Sc₂SiSe in Cmcm, (001) facet, 3.7 Å thick film
functional: PBEsol
surface energy: 1.33 J/m2